Calculated properties

Task: estimate the r²SCAN+SOC result for neutral interstitial Al in LaAl2Si2 (P-3m1, No. 164) (supercell size: 45 atoms, reference: pure elements).
Answer: formation energy E_f 0.92 eV

Q: What does LDA give for Al10As8BiP (P-4) (remark: doubtful: it includes the strain energy of another functional's geometry)?
A: The formation energy referenced to the I-4 phases of Al5As4Bi and Al5As4P is 8.170 meV/atom.

Q: What does HSE give for Co4Ni2Pt3Cu (Cm, No. 8)?
A: The calculated band gap is 0.00 eV.

Q: What does GGA-PBEsol give for W replacing Ti in Ti3Ir2Sn3 (P-62m, No. 189) (1 out of 9) (remark: doubtful: the average over energy may be far from the value at the Fermi level itself, and can even change the other way)?
A: The density of states within about 0.4 eV of the Fermi energy is 0.694 states/eV per atom.

Task: estimate the mBEEF result for a neutral La monovacancy in LaRh2GaGe (I4mm, No. 107) (25 atoms/cell).
Answer: density of states within about 0.4 eV of the Fermi energy 0.443 states/eV per atom

Task: estimate the r²SCAN result for In replacing Ru in CsCl-type ruthenium monosilicide (Pm-3m, No. 221) (1 out of 16).
Answer: density of states within about 0.4 eV of the Fermi energy 0.242 states/eV per atom

Task: estimate the MACE-MPA-0 (machine-learned potential) result for Sr3Ga4(100) surface (Immm, No. 71) (6.4 Å thick film).
Answer: E_surf 0.66 J/m^2

Q: What does r²SCAN give for Ti replacing Sc in CsCl-type ScCo (1 out of 16) (remark: doubtful: the moment doesn't fit the electron count, so bands are partly filled on this k-mesh)?
A: The total spin magnetic moment of the cell is 4.111 Bohr magnetons and the maximum site-projected spin moment is 1.071 Bohr magnetons.

Q: What does MS0 give for BaNi2Ga2 (I4/mmm) (remark: doubtful: it includes the strain energy of another functional's geometry)?
A: The ΔEf is -0.23 eV atom⁻¹.

Task: estimate the SevenNet-l3i5 (machine-learned potential) result for a neutral La vacancy in LaAuOS (Cmme) (32-atom cell, from the pure elements).
Answer: formation energy E_f 9.37 eV

Q: What does GGA-PBEsol give for K2PtH4(100) surface (P4_2/mnm, No. 136) (13.9 Å thick film)?
A: The calculated band gap is 3.05 eV.

Q: What does GGA-PBEsol give for Ti4AuC2Sb(11-20) surface (P-6m2, No. 187) (7.8 Å thick film)?
A: The E_surf is 1.99 J/m^2.